Simulation summary

Crystal, System, Functional, Remark, Out-of-plane polar cation-anion offset in cation plane 7 [Å], Out-of-plane polar cation-anion offset in cation plane 8 [Å]
hexagonal wurtzite Zn0.67Mg0.33O(0001) slab between the Si-terminated (111) surfaces of two NiSi2 electrodes shorted together, "8 cation planes thick, ordered alloy with zigzag chains of the rarer cation, fluorite-type NiSi2 strained to fit the film, abrupt single-domain model, planes counted from the interface that the polarization points away from", r2SCAN+rVV10, not checked against measurements, 0.60, 0.65